Calculated properties

Compound & System & Functional & Remark & E$_{bind}$ (> 0 if bound) relative to interstitial F 5.0 Å into amorphous InGaZnO$_4$, E$_F$ at VBM (a-InGaZnO$_4$) [eV] & E$_b$ (positive if bound) vs. interstitial F 5.0 Å into amorphous InGaZnO$_4$, E$_F$ at mid-gap of amorphous InGaZnO$_4$ [eV] & Fluorine binding energy with respect to interstitial F 5.0 Å into amorphous InGaZnO$_4$ (positive = bound), Fermi level at the conduction-band minimum of amorphous InGaZnO$_4$ [eV] \\
\hline
defect complex of an oxygen vacancy and an added fluorine atom near the a-HfO$_2$/a-InGaZnO$_4$ heterointerface & 0.8 Å into the a-InGaZnO$_4$ from interface 1 & r²SCAN & one site in one model; a nearby site is lower; a lower state of another sort isn't counted; includes a wider rearrangement of the stack; a lower structure may be missing; not checked against measurements & 0.75 & 0.75 & 0.75 \\